Calculated properties

La2BiTe5 (Amm2) by r2SCAN+rVV10 → magnetization M 0.00 μ_B/atom
BeZnSi2P4 (I-4) by hybrid DFT (HSE06) → magnetization M 0.00 μ_B/atom
AgMg2AlSe4 (I-42m) by hybrid DFT (HSE06) → magnetization M 0.00 μ_B/atom
Ba3Ga2As4 (Pnma) by HSEsol → magnetization M 0.00 μ_B/atom
InAlTe3 (Cc) by DFT (r2SCAN) → magnetization M 0.00 μ_B/atom
MgAs2 (C2/m) by DFT (r2SCAN) → magnetization M 0.00 μ_B/atom
Sc5Pt3 (P6_3/mcm) by DFT (r2SCAN) → magnetization M 0.00 μ_B/atom
SrTh2Te5 (I4/mcm) by r2SCAN+rVV10 → magnetization M 0.00 μ_B/atom
K2Zn6O7 (Pnnm) by DFT (r2SCAN) → magnetization M 0.00 μ_B/atom
ZnCrF5 (P-1) by r2SCAN+U (remark: the magnetic order is undecided) → magnetization M 0.43 μ_B/atom
NdHfSbO6 (P312) by DFT (r2SCAN) (remark: 4f moments left out) → magnetization M 0.00 μ_B/atom
Ba6NiAg2 (P2_1/c) by r2SCAN+rVV10 (remark: the magnetic order is undecided) → magnetization M 0.07 μ_B/atom